At the SCAN level, TlInPd2F6 [Fm-3m] (remark: doubtful: it includes the strain energy of another functional's geometry) shows an energy of mixing ΔE<sub>mix</sub> (reference states: TlPdF<sub>3</sub> and InPdF<sub>3</sub>, both in space group Pm-3m) of -0.149 meV/atom.